First-principles data

1. monoclinic Nb6Co2BiSb (space group Pm): r²SCAN mean bond length at the Bi site for 9-fold coordination 2.989 Å, mean bond length at the Sb site for 9-fold coordination 2.938 Å